According to DFT-HSE06, the (111) face of thortveitite-type erbium disilicate (terminated by O over ErO, from the bulk band edges) (remark: 4f levels left out) has an electron affinity of 0.91 eV.

According to r2SCAN with HSE06 band edges, a Ga vacancy defect (v_Ga) in CuGaSeS (space group I2_12_12_1) (remark: further charges may be stable) has a transition level ε(−3/−2) measured from the VBM of 0.87 eV and a transition level ε(−3/−2) measured down from the CBM of 0.88 eV.

According to r2SCAN+rVV10, PbHfI6 (space group C2/m) has a heat of formation of -0.87 eV per atom.

At the DFT-HSE06 level, the (001) surface of Ba6As3P (space group P21/c) (ending in half a plane of Ba2As2 over 2 Ba, from the bulk band edges) shows an ionization energy of 2.90 eV.

According to DFT-r2SCAN, the (100) face of BaCuN (space group C2/c) (terminated by half a layer of Cu over Ba) has a mean tensile surface stress (τ_11 + τ_22)/2 of 0.2 N/m.

According to r2SCAN with HSE06 band edges, Co on Mg's site in Mg2OSe (space group Pmmn) (site 2a at 0.25 0.25 0.17, in the growth that favours it most) has a defect formation energy of the +1 charge state for E_F at the valence band edge of 0.15 eV, a defect formation energy of the 0 charge state for E_F at the valence band edge of 0.61 eV, a defect formation energy of the -1 charge state for E_F at the valence band edge of 2.75 eV, a defect formation energy of the -2 charge state for E_F at the valence band edge of 6.60 eV and a defect formation energy of the -3 charge state for E_F at the valence band edge of 10.83 eV.

At the DFT-r2SCAN level, the (10-10) face of Al2(HPO3)3 (aluminum phosphite) (space group P6_3/m) (terminated by H over P) shows a calculated E_g,surf of 4.26 eV.

According to r2SCAN with HSE06 band edges, an O-for-As substitution (O_As) in CdGeAsP (space group Cc) (remark: further charges may be stable) has an E_ZPL (hole capture, initial charge -1) of 0.58 eV, a relaxation energy for hole capture in charge state -1 of 0.24 eV, a mean phonon energy of the q → q + 1 hole-capture transition with q = -1 of 23 meV, a Huang–Rhys factor S (lower bound, hole capture, q = -1) of 10.7, a classical barrier height E_b for nonradiative h⁺ capture at q = -1 of 0.11 eV and a peak emission energy E_em for hole capture at charge -1 (if radiative) of 0.33 eV.

According to r2SCAN with HSE06 band edges, a Li-for-Zn substitution (Li_Zn) in BaLa2ZnO5 (space group I4/mcm) (in the growth limit that most favours this defect) has a defect formation energy of the +1 charge state for E_F at the valence band edge of 0.26 eV, a defect formation energy of the 0 charge state for E_F at the valence band edge of 0.81 eV and a defect formation energy of the -1 charge state for E_F at the valence band edge of 1.47 eV.

At the DFT-r2SCAN level, the (10-11) face of Sr9In3O2 (space group P-3m1) (terminated by Sr over SrIn3) shows a WF of 2.73 eV.

At the r2SCAN with HSE06 band edges level, a Mg-for-Li substitution (Mg_Li) in LiTa3O8 (space group C2/c) (remark: further charges may be stable) shows a transition level ε(0/+1) measured from the VBM of 4.68 eV and a transition level ε(0/+1) measured down from the CBM of 0.26 eV.

At the DFT-r2SCAN level, hole self-trapping in MgGa4O7 (space group C2/c) shows a polaron self-trapping energy of 0.90 eV, an energy level above the valence band maximum of 2.29 eV, a lattice distortion energy of 1.32 eV and a migration barrier of 0.38 eV.

According to DFT-r2SCAN, the (111) surface of NpBe13 (space group Fm-3c) (ending in 3 Be over Be) has a WF of 4.72 eV.

According to DFT-HSE06, the (110) face of La3BiO7 (space group Cmcm) (terminated by half a layer of La2Bi2 over 3 O, from the bulk band edges) has an electron affinity of 2.47 eV.

According to DFT-r2SCAN, the (101) face of K2NiF4-type Ba2RuO4 (space group I4/mmm) (terminated by O over Ba and, on the other side, terminated by Ba over O) has a mean specific surface energy of 1.12 J/m² and a mean direction-averaged surface stress (tensile positive) of 1.8 N/m.

According to r2SCAN with HSE06 band edges, an O vacancy defect (v_O) in BaCa2Ti2O7 (space group I4/mmm) (at (0, 0, 0.3), Wyckoff 4e, for the growth condition that minimizes the defect's E_f) (remark: further charges may be stable; The perfect crystal gains by a distortion that a defect or a carrier set off in another calculation, so it is probably unstable at 0 K, and these numbers are for the undistorted form) has a defect formation energy E^f for a mid-gap Fermi level of -3.23 eV.

At the r2SCAN+rVV10 level, the (100) face of Ba4Pt (space group P2/m) (terminated by Ba over Ba and Pt) shows an outward relaxation of surface Ba atoms relative to the slab center of -0.08 Å.

According to DFT-r2SCAN, an isolated Ni solute atom in ScTi2N3 (space group Immm) (remark: it replaces Ti) has a solution energy E_sol at solute saturation of 1.37 eV, a solute relaxation volume of -0.2 Å³ per solute atom and an impurity moment μ_imp of 1.5 μ_B.

According to DFT-r2SCAN, the (001) face of La2Sn5 (space group Cmmm) (terminated by La4Sn3 over 7 Sn) has a WF of 3.09 eV.

According to DFT-r2SCAN, the (120) face of LT-zirconium molybdate (terminated by O over O, O (out of MoO), half a layer of O, MoO, Mo (out of MoO), Zr and O) has an outward relaxation of surface O atoms relative to the slab center of -0.55 Å.

At the r2SCAN with HSE06 band edges level, antisite Ga on the S sublattice (Ga_S) in chalcopyrite silver gallium sulfide (remark: further charges may be stable) shows an E_ZPL (hole capture, initial charge 0) of 1.24 eV, a relaxation energy for hole capture in charge state 0 of 0.26 eV, a mean phonon energy of the q → q + 1 hole-capture transition with q = 0 of 23 meV, a Huang–Rhys factor S (lower bound, hole capture, q = 0) of 10.9, a classical barrier height E_b for nonradiative h⁺ capture at q = 0 of 0.95 eV and a peak emission energy E_em for hole capture at charge 0 (if radiative) of 0.99 eV.

At the DFT-r2SCAN level, a neutral Ga vacancy defect (v_Ga) in ordered Ga0.25Al1.75O3 (space group R-3) (Ga-rich limit) shows an unrelaxed E_form of 10.73 eV and a change in total magnetization of 3 μ_B.

At the r2SCAN with HSE06 band edges level, a N-for-O substitution (N_O) in SrSnSi3O9 (space group P-6c2) (6k site at (0.42, 0.29, 0.25), growth conditions most favorable to the defect) (remark: further charges may be stable) shows a defect formation energy of the 0 charge state for E_F at the valence band edge of 3.24 eV and a defect formation energy of the -1 charge state for E_F at the valence band edge of 6.02 eV.

According to r2SCAN+rVV10, the (001) face of RbBiSiS4 (space group P2_1/c) (terminated by Rb over S) has a mean tensile surface stress (τ_11 + τ_22)/2 of 0.1 N/m.

At the r2SCAN with HSE06 band edges level, a Cr-for-Zn substitution (Cr_Zn) in ZnO (zinc oxide) (space group F-43m) (remark: further charges may be stable) shows an unpaired electron count at charge +2 of 2 and an unpaired electron count at charge +1 of 3.

At the r2SCAN+rVV10 with HSE06 band edges level, a vanadium-for-Ga substitution in BiIn2GaS6 (space group P2_1/m) shows an unpaired electron count at charge +2 of 0.00, an unpaired electron count at charge +1 of 1, an unpaired electron count at charge 0 of 2 and an unpaired electron count at charge -1 of 3.

At the r2SCAN+rVV10 with HSE06 band edges level, Se vacancy in Sn3TeSe8 (space group R-3m) (site 18h at 0.16 0.84 0.08) (remark: further charges may be stable) shows a transition level ε(+1/+2) measured from the VBM of 0.26 eV, a transition level ε(+1/+2) measured down from the CBM of 0.05 eV, a transition level ε(0/+1) measured from the VBM of 0.29 eV and a transition level ε(0/+1) measured down from the CBM of 0.01 eV.

At the DFT-HSE06 level, a Th vacancy defect (v_Th) in ThNBr (thorium nitride bromide) (space group P4/nmm) shows a transition level ε(+1/+2) measured from the VBM of 1.56 eV, a transition level ε(+1/+2) measured down from the CBM of 2.07 eV, a transition level ε(−4/+1) measured from the VBM of 1.75 eV and a transition level ε(−4/+1) measured down from the CBM of 1.88 eV.

According to r2SCAN with HSE06 band edges, a Cl-for-O substitution (Cl_O) in SrMoO4 (strontium molybdate) (space group P2_1/c) (crystallographic site 4e, x/a = 0.34, y/b = 0.6, z/c = 0.01) (remark: further charges may be stable) has an E_ZPL (hole capture, initial charge 0) of 3.95 eV, a relaxation energy for hole capture in charge state 0 of 1.01 eV, a mean phonon energy of the q → q + 1 hole-capture transition with q = 0 of 74 meV, a Huang–Rhys factor S (lower bound, hole capture, q = 0) of 13.8, a classical barrier height E_b for nonradiative h⁺ capture at q = 0 of 2.12 eV and a peak emission energy E_em for hole capture at charge 0 (if radiative) of 2.93 eV.

According to r2SCAN with HSE06 band edges, a Cl-for-S substitution (Cl_S) in tetragonal silicon disulfide (space group I-42d) has an E_ZPL (hole capture, initial charge 0) of 2.65 eV, a relaxation energy for hole capture in charge state 0 of 1.10 eV, a mean phonon energy of the q → q + 1 hole-capture transition with q = 0 of 30 meV, a Huang–Rhys factor S (lower bound, hole capture, q = 0) of 36.9, a classical barrier height E_b for nonradiative h⁺ capture at q = 0 of 0.55 eV and a peak emission energy E_em for hole capture at charge 0 (if radiative) of 1.55 eV.

At the DFT-r2SCAN level, the (101) face of Ruddlesden–Popper Sr4V3O10 (terminated by O over VO, O, VO, O and Sr and, on the other side, terminated by VO over O and Sr) shows a mean specific surface energy of 1.24 J/m² and a mean direction-averaged surface stress (tensile positive) of 1.6 N/m.

At the DFT-r2SCAN level, a random substitutional alloy of Fe1−xPtx (x = 0.254) (space group Fm-3m) (remark: The cell didn't keep the structure that is given, since it was strained by 25%, so its values are those of a distorted form) shows an enthalpy of mixing of -233.4 meV/atom, an interaction parameter Ω of -1.232 eV per shared site, a spin magnetisation per atom of 2.27 Bohr magnetons per atom, a density of 11.67 g cm⁻³ and an excess volume over the linear Vegard interpolation between end members of 7.9 %.